Simulation summary

Task: estimate the PET-OMAD-S (machine-learned potential) result for tetragonal Sn3Ga5 [No. 123].
Answer: C44 12.59 GPa, Poisson's ratio from the Hill-averaged bulk and shear moduli 0.444, longitudinal wave velocity of the polycrystalline aggregate 2.968 km s⁻¹, transverse sound velocity vt of the polycrystalline aggregate 0.941 km s⁻¹ and Debye temperature derived from elastic moduli 115.5 K

Q: What does PET-OMat-S (machine-learned potential) give for tetragonal Fe3RuTa4 [No. 123]?
A: The C44 is 71.31 GPa, the Poisson's ratio from the Hill-averaged bulk and shear moduli is 0.359, the longitudinal wave velocity of the polycrystalline aggregate is 4.721 km s⁻¹, the transverse sound velocity vt of the polycrystalline aggregate is 2.212 km s⁻¹ and the Debye temperature derived from elastic moduli is 301.5 K.